First-principles data

compound & space group & method & result \\
\hline
Rb2Pu2ZrS6 & C2/m & DFT-HSE06 & calculated electronic band gap 2.15 eV \\
Th2Tl3LiTe6 & C2/m & r2SCAN+rVV10 & electric field gradient Vzz at Li -0.009 ×10²¹ V/m²; asymmetry parameter of the electric field gradient at Li 0.14; absolute value of the nuclear quadrupole coupling constant of lithium 0.0084 MHz; highest pure quadrupole resonance frequency of lithium 0.0042 MHz; electric field gradient Vzz at Th 1.20 ×10²¹ V/m²; asymmetry parameter of the electric field gradient at Th 0.20 \\